First-principles data

## ordered AlSb0.25As0.75 in #215
PBE results
directional harmonic mean hole mass ⟨1/mh*⟩⁻¹: 0.188 m0
G_VRH: 36.28 GPa
Young's modulus (Voigt–Reuss–Hill average): 91.02 GPa
maximum zone-centre vibrational frequency of the computational cell: 375.9 1/cm
E_mix (ref. AlSb and AlAs, both F-43m): 28.14 meV/atom

## InGaSSe in #160
PBE+D3(BJ) results
directional harmonic mean hole mass ⟨1/mh*⟩⁻¹: 0.221 m0

## Cs2AgVO4 in #36
PBE results
directional harmonic mean hole mass ⟨1/mh*⟩⁻¹: 4.192 m0

## ordered MoS1.5Se0.5 in #11, two-dimensional (2D) nanosheet, 1-layer
rev-vdW-DF2 results
directional harmonic mean hole mass ⟨1/mh*⟩⁻¹: 0.621 m0

## Janus SnSSe in P3m1, sheet, 5 layers
rev-vdW-DF2 results
remark: doubtful: the gap is so narrow that the bands may be inverted
directional harmonic mean hole mass ⟨1/mh*⟩⁻¹: 0.430 m0

## MgZnCd8Se10 in #6
PBE results
directional harmonic mean hole mass ⟨1/mh*⟩⁻¹: 0.198 m0
E_mix (ref. MgCd4Se5 and ZnCd4Se5, both Cm): 0.073 meV/atom

## ordered Hf0.5Ti0.5S2 in #10, two-dimensional (2D) nanosheet, 1-layer
LDA results
directional harmonic mean hole mass ⟨1/mh*⟩⁻¹: 0.173 m0

## anti-Ruddlesden-Popper Ca4Sb2O in #139
PBE results
directional harmonic mean hole mass ⟨1/mh*⟩⁻¹: 0.253 m0